Computed values

We ran r²SCAN+rVV10//rev-vdW-DF2 on C2H6(ads) → C2H5(ads) + H(ads) on Si-terminated tetragonal MoSi2(112) (remark: the same calculation in rev-vdW-DF2 missed its lab check) and found that its activation barrier from the adsorbed reactant is 1.36 eV and its energy of the transition state relative to the gas-phase reactant is 1.12 eV.
When the reaction AlH2(dmap)* → AlH(dmap)* + H* on Cu(111) (dmap: 1-dimethylamino-2-propoxide) is calculated with RPBE//rev-vdW-DF2, the activation barrier from the adsorbed reactant is 0.05 eV and the energy of the transition state relative to the gas-phase reactant is -0.52 eV.
We ran RPBE//rev-vdW-DF2 on Zn(C2H5)2(a) → Zn(C2H5)(a) + C2H5(a) on the iridium (111) surface (remark: it probably has a faster way to split; further bonds break past the saddle) and found that its activation barrier from the adsorbed reactant is 0.03 eV and its energy of the transition state relative to the gas-phase reactant is -0.01 eV.
We ran rev-vdW-DF2 on Rh(CH2CHCH2)2(CH2CHCH)* decomposition to Rh(CH2CHCH2)2* + CH2CHCH* on an Si-terminated MnP-type RhSi(011) slab with axes labelled so that b < a < c (remark: this method missed its lab check; the saddle has no imaginary mode on a rigid slab; the barrier may be too low, as DFT didn't follow the whole path) and found that its activation barrier from the adsorbed reactant is 0.73 eV.
We ran optB88-vdW//rev-vdW-DF2 on the reaction Al(N(CH3)2)(CH3)* → Al(N(CH3)2)* + CH3* on Al/Sc-terminated Al3Sc(111) (remark: the same calculation in rev-vdW-DF2 missed its lab check) and found that its activation barrier from the adsorbed reactant is 1.37 eV.
We ran optB88-vdW//rev-vdW-DF2 on the reaction CCHCHCHC* → CHCHCHC* + C* on Al-terminated γ-TiAl(110) (remark: the same calculation in rev-vdW-DF2 missed its lab check) and found that its activation barrier from the adsorbed reactant is 1.56 eV.
When the reaction CH3C(CH)CHC(C)CH2* → CH3C(C)CHC(C)CH2* + H* on Ru(10-15) is calculated with rev-vdW-DF2 (remark: this method missed its lab check), the activation barrier from the adsorbed reactant is 0.59 eV.
When AlHF2* → AlF2* + H* on W(110) is calculated with optB88-vdW//rev-vdW-DF2 (remark: the same calculation in rev-vdW-DF2 missed its lab check), the activation barrier from the adsorbed reactant is 0.06 eV and the energy of the transition state relative to the gas-phase reactant is -2.38 eV.
When the reaction CH2C(CH2)NCCHN* → CH2C(CH2)NC* + HCN* on Ni-terminated δ-Ni2Si(100) (axes b < a < c) is calculated with optB88-vdW//rev-vdW-DF2 (remark: the same calculation in rev-vdW-DF2 missed its lab check), the activation barrier from the adsorbed reactant is 1.23 eV.
We ran rev-vdW-DF2 on the reaction CH2OH* → HCHO* + H* on Ru/Si-terminated CsCl-type RuSi(110) (remark: this method missed its lab check) and found that its activation barrier from the adsorbed reactant is 0.64 eV.
When the reaction SiHCl2* → SiHCl* + Cl* on Si-terminated NbSi2(10-12) is calculated with RPBE//rev-vdW-DF2, the activation barrier from the adsorbed reactant is 0.23 eV.
We ran optB88-vdW//rev-vdW-DF2 on the reaction CHNH2* → CHNH* + H* on Si-terminated ZrSi2(021) (axes c < a < b) (remark: the same calculation in rev-vdW-DF2 missed its lab check) and found that its activation barrier from the adsorbed reactant is 0.84 eV.